| Compound | System | Theory | Calculated smallest direct gap [eV] |
|---|---|---|---|
| In6TeSSe4 | sheet | PBE+rVV10L | 1.482 |